[HSE06 ΔSCF on r2SCAN+rVV10 geometries] hydroxylated α-Al2O3(0001), with 15.3 bridging OH per nm², C atom (bonded to 3 H and N; one of 6 alike) of intact adsorbed Ta(NtBu)(NMe2)3, coverage 0.73 per nm² (remark: its lab check passed, but had no case like this): E_B(C 1s) (adsorbate-free surface E_vac = 0, calibrated to one experimental line) = 289.76 eV